DFT results

Compound	Space group	System	Method	Remark	Result	observed
Al3Pt2Y	P6/mmm	Ni_Al, on 1 of 18 sublattice sites	PBEsol	-	mean density of states in a window of roughly ±0.4 eV centred on EF 0.435 states/eV per atom	-
Pd8Cr	I4/mmm	-	HSE06	not the ground state	mean density of states in a window of roughly ±0.2 eV centred on EF 0.653 states/eV per atom; spin polarization around the Fermi energy 65.13 %; max. atomic spin moment ms 3.569 μB	-
MnAgBr3 (110) surface	C2/m	slab thickness = 11.5 Å	PBEsol	-	electron affinity 4.50 eV	-
Ag5Ti2	I4/mmm	-	EAM (force field)	-	average volume per atom 17.4 Å³ per atom	-
W3Te4 (10-11) surface	R-3	slab thickness = 14.1 Å	r2SCAN	-	γ_surf 0.29 J m-2	-
1T-titanium(IV) selenide	P-3m1	Sc_Ti, on 1 of 9 sublattice sites	r²SCAN+rVV10	-	substitutional energy -0.63 eV	-
InAuTe2 (001) surface	I-42m	slab thickness = 13.8 Å	HSE06	-	γ_surf 0.04 J m-2	-
Ga4NP2As (11-20) surface	P3m1	slab thickness = 9.3 Å	HSE06	doubtful: the cells may differ in a second way, such as a distortion that only some of them made, so their differences needn't come from the stated change	electron affinity 3.58 eV	-
NiRbC2N2Cl	I4/mmm	neutral Cl_N, 28 atoms/cell	r2SCAN	-	total spin moment ms of the cell 4 μB; max. atomic spin moment ms 1.637 μB	-
Zr3Co2PdAl3	P31m	neutral Pd-on-Zr antisite, 27-atom cell, from the pure elements	r2SCAN	-	formation enthalpy 1.36 eV	-
Ra2SrPo3	P-3m1	-	PET-MAD-S 1.6 (machine-learned potential)	-	average volume per atom 46.0 Å³ per atom	-
Al4Au3MgSr2	P-4m2	neutral V_Al (site 2 of 3), 30 atoms/cell	mBEEF	-	mean density of states in a window of roughly ±0.4 eV centred on EF 0.496 states/eV per atom	-
Ni5CoRh4 (100) surface	C2/m	slab thickness = 12.8 Å	HSE06	doubtful: the run may have ended in a false, metastable or unconverged electronic or spin state	net spin moment 1.19 μB/atom	-
Ge2N2O	Cmc21	Re_Ge, 8.33% Re-doped	r2SCAN	-	calculated max. energy gap near EF 2.136 eV; calculated energy gap between occupied and unoccupied states 0.738 eV	-
Sn2Au3Sb	-	(110) slab, film thickness ~13 Å, plane indexed on the ordered lattice, Si replacing the outermost Sn atoms	HSE06	doubtful	mean density of states in a window of roughly ±0.2 eV centred on EF 0.337 states/eV per atom	-
TaPd3	P21/m	-	HISS	-	calculated band gap 0.00 eV	-
CuSc4Mg3 (110) surface	P4/mmm	slab thickness = 9.2 Å	HSE06	doubtful	mean density of states in a window of roughly ±0.2 eV centred on EF 0.851 states/eV per atom	-
Si6Ge5Sn	Pm	neutral Si vacancy (site 1 of 6), 24-atom cell, from the pure elements	r2SCAN	-	formation enthalpy 2.79 eV	-
Mo2SSe3	-	Te_Se (site 2 of 3) in a sheet, on 1 of 18 sublattice sites	HSE06	-	calculated max. energy gap near EF 2.057 eV; calculated energy gap between occupied and unoccupied states 2.057 eV	-
AlIn3P2As2	Amm2	-	r2SCAN	-	unit cell dimension a 4.159 Å; b-axis length 8.355 Å; cell parameter along the c axis 11.80 Å	-
Ga2CoIr2FeHf2	P-4m2	neutral Fe_Co, 32-atom cell, chemical potentials of the pure elements	PBEsol	doubtful	formation enthalpy 0.20 eV	-
B2 NiAl	Pm-3m	In substituting for Ni, 1 in 16	r2SCAN	-	unit cell dimension a 2.897 Å; average distance from the impurity site to the 8 nearest atoms 2.665 Å; atomic volume change ΔΩ/Ω0 3.663 %	-
Ag2Au3	I4/mmm	neutral Ag_i, 25 atoms/cell	r2SCAN	-	mean density of states in a window of roughly ±0.4 eV centred on EF 0.239 states/eV per atom	-
Mo2TaC (11-20) surface	P63/mmc	slab thickness = 4.5 Å	HSE03	-	mean density of states in a window of roughly ±0.2 eV centred on EF 0.852 states/eV per atom	-
InAu2Sb	R-3m	(11-20) surface, 10.4 Å film	vdW-DF3-opt2	doubtful: the cell's symmetry or starting geometry may have kept it from a lower structure	mean density of states in a window of roughly ±0.2 eV centred on EF 0.544 states/eV per atom	-
IrNi4	I4/m	(101) surface, 9.0 Å film	LDA	doubtful: the smearing may have much effect on the result	spin polarization around the Fermi energy -8.77 %; max. atomic spin moment ms 0.260 μB	-
GaBa2Se (001) surface	Cmcm	slab thickness = 9.0 Å	SG4	doubtful: it includes the strain energy of another functional's geometry	γ_surf 0.62 J m-2	-
VTaO5	Pnma	Pd_V, on 1 of 4 sublattice sites	r2SCAN	doubtful: the moment doesn't fit the electron count, so bands are partly filled on this k-mesh	total spin moment ms of the cell 1.5 μB; max. atomic spin moment ms 0.505 μB	-
YSc2Te4	C2/m	(001) surface, 6.4 Å film	HSE03	-	work function Φ 4.85 eV	-
AuScBaSe3	Cmcm	Pb_Ba, on 1 of 6 sublattice sites	PBEsol	-	calculated max. energy gap near EF 0.730 eV; calculated energy gap between occupied and unoccupied states 0.730 eV	-
Cu2SrSiS4	I-42m	-	DSH	-	calculated max. energy gap near EF 3.123 eV; calculated energy gap between occupied and unoccupied states 3.123 eV	Cu2SrSiS4 (trigonal): band gap 3.4 eV
CaAuZn2Ge	I4mm	neutral Au vacancy, 25-atom cell, from the pure elements	WC	doubtful: it includes the strain energy of another functional's geometry	formation enthalpy 1.79 eV	-